{"compound": "bare TiN(100)", "system": "reaction Y(MeCp)3 → C18H20Y* + H* (by C-H scission, on the surface's metal atoms; Y(MeCp)3 = tris(methylcyclopentadienyl)yttrium) at a full inhibitor layer of aniline (bound by aniline → C6H6N* + ½ H2; 4.5 per nm²), less one molecule per cell,, 1.78 nm² cell, gas at 10 Pa", "method": "transition-state theory on r2SCAN+rVV10", "remark": "not checked against measurements; a higher saddle may lie on the way; no saddle was found; the products lie above the transition state; with estimated vibrations", "log10 of the probability of reaction per gas-surface collision at 250 °C": -12.4}
{"compound": "amorphous SiO2 with 4.1 OH per nm²", "system": "reaction O-H* + Ir(acac)3 → O-Ir(acac)2* + Hacac (Ir(acac)3 = tris(acetylacetonato)iridium) at a full inhibitor layer of (dimethylamino)trimethylsilane (bound by SiMe3(NMe2) + H* → SiC3H9* + C2H7N; 2.8 per nm²), less one molecule per cell,, 1.45 nm² cell", "method": "ωB97M-V//r2SCAN+rVV10", "remark": "not checked against measurements; from a constrained structure, not a true saddle; one patch of a glass that a learned potential made; the slab has a lower form; the top may be a constrained point on the way into the layer", "TS energy relative to separated reactants [eV]": 0.25}
{"compound": "bare W(110)", "system": "(cyclopentadienyl)tris(dimethylamido)zirconium adsorbed on a full inhibitor layer of (dimethylamino)trimethylsilane (bound by SiMe3(NMe2) → SiC5H14N* + ½ H2; 2.0 per nm²), 1.48 nm² cell", "method": "transition-state theory on optB88-vdW//r2SCAN+rVV10", "remark": "not checked against measurements; with estimated vibrations", "Arrhenius activation energy for molecular desorption (250 °C) [eV]": 0.88, "decadic logarithm of the molecular desorption rate constant in s⁻¹ at 150 °C": 8.5, "decadic logarithm of the molecular desorption rate constant in s⁻¹ at 250 °C": 10.5, "decadic logarithm of the molecular desorption rate constant in s⁻¹ at 350 °C": 11.9}
{"compound": "clean Ru(0001)", "system": "reaction RuO4 → RuO3* + O* at a full inhibitor layer of butyltrihydroxysilane (bound by Si(nBu)(OH)3 → SiC4H11O3* + ½ H2; 5.1 per nm²), less one molecule per cell,, 1.57 nm² of surface per supercell", "method": "rev-vdW-DF2//r2SCAN+rVV10", "remark": "not checked against measurements; the reference layer relaxed to a lower form", "E(adsorbed products) − E(separated reactants) [eV]": -3.35}
{"compound": "a-HfO₂ slab with 6.7 surface OH per nm²", "system": "reaction MoCl5 → MoCl4* + Cl* at a full inhibitor layer of acetylacetone (enol) (bound by Hacac + OH* → C5H7O2* + H2O; 3.3 per nm²), less one molecule per cell,, 1.19 nm² of surface per supercell", "method": "optB88-vdW//r2SCAN+rVV10", "remark": "not checked against measurements; one patch of a glass that a learned potential made; the inhibitors move aside, over an unknown barrier; the top may be a constrained point on the way into the layer", "TS energy relative to separated reactants [eV]": -0.57, "change in transition-state energy due to the inhibitor (inhibited − uninhibited, most favorable site on each) [eV]": 1.79}
{"compound": "amorphous Si₃N₄ film surface with NH₂ and NH site densities of 4.3 and 4.3 nm⁻², respectively", "system": "reaction N-[C6H12BO2]* + Hf(NMe2)4 → N-Hf(NMe2)3* + [C6H12BO2]NMe2 (Hf(NMe2)4 = tetrakis(dimethylamido)hafnium) at a full inhibitor layer of pinacolborane (bound by HBpin + H* → BC6H12O2* + H2; 1.7 per nm²), less one molecule per cell,, 1.16 nm² of surface per supercell", "method": "optB88-vdW//r2SCAN+rVV10", "remark": "not checked against measurements; crowded by its periodic images; its edge-sharing tetrahedra may be unusually reactive; one patch of a glass that a learned potential made; the slab has a lower form", "transition-state energy relative to the adsorbed state [eV]": 2.37}
{"compound": "Si₀.₅Ge₀.₅(100)-(2×1):H (1 H per dimer atom)", "system": "reaction Si-H* + SiCl4 → Si-Cl* + SiHCl3, 1.22 nm² of surface per supercell", "method": "r2SCAN+rVV10", "remark": "not checked against measurements; one random arrangement of the alloy", "E(adsorbed products) − E(separated reactants) [eV]": -0.40, "ΔE, separated reactants → separated products [eV]": -0.08, "energy required to desorb the gaseous product [eV]": 0.32}
{"compound": "amorphous MoO3 with 4.1 OH per nm² (a model of molybdenum's native oxide), carrying the product of Ru(PhEt)(Et-chd) → Ru(PhEt)* + Et-chd", "system": "reaction Ru(PhEt)* + H2 → RuH(PhEt·H)*, 1.46 nm² cell", "method": "rev-vdW-DF2//r2SCAN+rVV10", "remark": "not checked against measurements; one patch of a glass that a learned potential made; the precursor's own reaction is doubtful", "E(adsorbed products) − E(separated reactants) [eV]": 0.09}
{"compound": "bare Cu(111)", "system": "(1,3-cyclohexadiene)(methylcyclopentadienyl)iridium adsorbed, 0.88 nm² cell", "method": "optB88-vdW//r2SCAN+rVV10", "remark": "not checked against measurements", "energy of molecular adsorption, with negative values meaning bound [eV]": -0.82}